Computed values

the gas-phase dissociative electron attachment e⁻ + VEt3(OH) → VEt3 + OH⁻; ωB97M-V//ωB97X-D3(BJ) (remark: not checked against measurements); thermodynamic threshold (T = 0 K): 2.55 eV
interstitial O near the monoclinic HfO$_2$(001)/amorphous SiO$_2$ interface, 6.3 Å into the monoclinic HfO2 from interface 1, bonded to 3 Hf + 1 O at charge +2, bonded to 3 Hf at charge -2; HSE06 (remark: one site in one model; a metastable level; this method missed its lab check; includes rebonding); mass-weighted displacement ΔQ between charge states 0 and -1: 12.7 amu^½ Å
o-HfO$_2$ (Pca2₁, polar) with 1.56% of O sites vacant and uncompensated, Hf$_{32}$O$_{63}$ supercell of a (001) film at 0% biaxial strain, uniform switching path through Pbcm with oxygen crossing the cation planes; LDA (remark: not checked against measurements); polarisation switching barrier: 153.7 meV per formula unit; relative energy of the reversed state (initial state = 0, dopants not redistributed): 0.1 meV per formula unit; P$_s$ = ΔP/2 along the c axis: 66.6 μC cm⁻²
Al$_3$Ru$_2$ (#139), V_Al–C complex, energetically preferred site on the Al sublattice; RPBE on rescaled r2SCAN geometries (remark: not checked against measurements); log₁₀(N$_{vac}$/N$_{host}$) for a trapped C fraction of 0.5 at T = 100 °C: -28.7; log₁₀(N$_{vac}$/N$_{host}$) for a trapped C fraction of 0.5 at T = 400 °C: -16.2; log₁₀(N$_{vac}$/N$_{host}$) for a trapped C fraction of 0.5 at T = 800 °C: -10.3
gas-phase dissociative electron attachment e⁻ + ZnMe(SiMe3) → ZnMe⁻ + SiMe3; CCSD(T)//ωB97X-D3(BJ) (remark: not checked against measurements); thermodynamic threshold (T = 0 K): 2.16 eV
Co(0001) surface, no adsorbates or surface termination groups, reaction W(CO)6 → W(CO)5* + CO* (dissociative adsorption), 0.84 nm² surface cell; RPBE//r2SCAN+rVV10 (remark: r2SCAN+rVV10 missed its lab check on barriers; a barrierless path may exist; a higher saddle may lie on the way); activation barrier relative to the adsorbed state: 1.34 eV; transition-state energy relative to the separated reactants: 1.25 eV; barrier for the reverse reaction: 1.44 eV
Ge(100)-(2×1) slab fully Br-capped at the dimers, one Br per dimer atom, etch step (*Ge)GeBr3 + F(g) → *Ge• + GeBr3F(g) (F• breaking the last Ge-Ge back bond; once the site has reacted with 2 Br2), 1.28 nm² surface cell; transition-state theory on r2SCAN+rVV10 (remark: this method missed its lab check on barriers; includes the strain of a crowded layer; semilocal DFT tends to lower or remove radicals' barriers); log10 k (k in s⁻¹) at 25 °C, starting from the adsorbed state: 11.2; log10 k (k in s⁻¹) at 250 °C, starting from the adsorbed state: 11.7; log10 k (k in s⁻¹) at 600 °C, starting from the adsorbed state: 11.9
ScAl (Pm-3m), K migration by the vacancy mechanism, on Sc's site, paired with a vacancy of Sc; optB86b-vdW on r2SCAN geometries (remark: the same calculation in r2SCAN missed its lab check; the whole cell distorts, so it may depend on the cell's size; may not be converged with the cell's size; an upper bound); E$_a$ for diffusion at constant c$_v$: 1.65 eV
ZrCl$_4$ on H-terminated 4H-SiC(000-1), all top-layer C dangling bonds capped by H, adsorbed as the whole molecule, 1.02 per square nanometre; rev-vdW-DF2//r2SCAN+rVV10 (remark: not checked against measurements); ΔE$_{ads}$ (negative means binding): -0.37 eV
In3AlAs4 (P-43m), Au on In's site, an ordered alloy; DD-RSH-CAM; distance between Au and its nearest neighbor As in the -2 charge state: 2.53 Å; Δr(Au) from the lattice site, q = -2: 0.04 Å
Ga_i near the a-Al$_2$O$_3$/a-InGa$_3$Zn$_2$O$_8$ interface, amorphous Al$_2$O$_3$ layer, 5.2 Å away from interface 2, bonded to 4 oxygen atom(s) when the charge is +3 and 1 when it is +1; HISS (remark: one site in one model; the same calculation in HSE06 missed its lab check); effective correlation energy U (negative for negative-U behavior), charge state +2: -0.42 eV
m-hafnium oxide, interstitial H adjacent to Sn on the Hf site, net magnetization 1 μB (q = 0), 0 μB (q = -1), metastable geometry for q = -1; r²SCAN (remark: one charge is never the lowest (negative U); the host also self-traps holes; such values missed their lab check); 0 K emission peak width (FWHM) for capture of a VBM hole by the -1 charge state: 0.57 eV
single adatom of W at a step of type A (square microfacet) on Pd(111); RPBE (remark: the same calculation in r2SCAN+rVV10 missed its lab check on metal adatoms; the adatom is metastable, as it's lower once it enters or rearranges the surface; the slab's magnetism may be an artefact); adsorption energy at the step foot, relative to the free atom (negative = bound): -6.417 eV
a-InGaZnO$_4$ cooled at a rate of 270 × 10¹² K/s, O atom (of a hydroxyl; neighbours Ga at 1.93 Å (which has 4 O), In at 2.35 Å (6 O); H at 0.975 Å; 0.97 Å from the defect) at interstitial H (charge +1; as a hydroxyl; nearest metals Ga at 2.4 Å, In at 2.6 Å, In at 2.8 Å, Zn at 2.9 Å and Ga at 3.1 Å); r2SCAN with half a core hole (remark: such values missed their lab check; a learned potential made the glass); O K-edge NEXAFS onset shift referenced to the same atom without the defect: 2.24 eV; change in oxygen K-edge X-ray absorption centroid energy from that of the same atom without the defect: 1.57 eV
aqueous conversion of [Cd(C2H3O2)2(H2O)3] (distorted octahedral, singlet, ligand bound by 3 carboxyl O) to [Cd(C2H3O2)2(H2O)4] (octahedral, singlet, ligand bound by 2 carboxyl O), balanced by liquid water; ligand, in any protonation state: acetate; LC-ωPBE-D3(BJ)/SMD//B3LYP-D4 with no outer waters (remark: not checked against measurements); ΔG° at 25 °C: 12.2 kJ mol⁻¹
reaction ZrI$_4$(g) + 8 SiH$_3$Cl(g) → ZrSi$_2$(s) + 4 SiCl$_2$(g) + 2 SiI$_2$(g) + 12 H$_2$(g); optB88-vdW//rev-vdW-DF2 (remark: this method missed its lab check, putting depositions too far uphill); reaction energy without zero-point or thermal corrections: 8.25 eV; thermodynamic driving force as ΔG of reaction at 200 °C, each gas at 1 bar: 2.39 eV; thermodynamic driving force as ΔG of reaction at 300 °C, each gas at 1 bar: 1.31 eV; thermodynamic driving force as ΔG of reaction at 400 °C, each gas at 1 bar: 0.21 eV